Calculations on Rb4CsI5 (space group Pmma) with DFT-r2SCAN yield an energy of formation of -1.68 eV per atom.